DFT results

| formula | space group | case | functional | remark | net spin within the atom's Voronoi cell [electrons] |
|---|---|---|---|---|---|
| 4H-silicon carbide | P6<sub>3</sub>mc | substitutional magnesium on the silicon site next to substitutional magnesium on the silicon site, 4H polytype, charge 0, spin 2, on the hexagonal site of Si and the quasi-cubic site of Si, about C1 symmetry, nucleus: Si with 4 C at 1.84 to 1.88 Å, 3.89 Å from the atom with the most spin | DD-PBE0 on HSE06 geometries | a state with opposed spins is lower; the ground state is unsure | 0.010 |
| monoclinic HfO2 | P21/c | Lu on Hf's site next to Sc on Hf's site, charge -1, spin 1/2, about C1 symmetry, nucleus: Hf with 7 O at 2.03 to 2.27 Å, 3.87 Å from the atom with the most spin | r2SCAN on HSE06 geometries | this charge is never the stable one | -0.001 |